Computed values

pristine Cu(111) compared to a-SiO2 with a surface OH density of 4.1 per nm², initial uptake of dimethylbis(methylcyclopentadienyl)hafnium with no inhibitor, precursor at 10 Pa by transition-state theory on r²SCAN+rVV10 (no better than guessing on published processes) (remark: this method missed its lab check on sticking probabilities; first steps on ideal surfaces, not a film's selectivity; one patch of a glass that a learned potential made; the limits are for a further step that takes 1 s or no time; the slab has a lower form; this approach missed its lab check on selectivity; uptake on Cu(111) may be too high) → lower limit of log10 of the uptake rate on Cu(111) over that on SiO2 (150 °C) -3.9, lower limit of log10 of the uptake rate on Cu(111) over that on SiO2 (250 °C) -2.9, lower limit of log10 of the uptake rate on Cu(111) over that on SiO2 (350 °C) -2.1, upper limit of log10 of the uptake rate on Cu(111) over that on SiO2 (150 °C) 0.7, upper limit of log10 of the uptake rate on Cu(111) over that on SiO2 (250 °C) -0.4, upper limit of log10 of the uptake rate on Cu(111) over that on SiO2 (350 °C) -0.4